DFT results

monoclinic AgCd<sub>2</sub>GaSe<sub>4</sub> (Cm, no. 8) / HSE06 / enthalpy of formation -0.6 eV per atom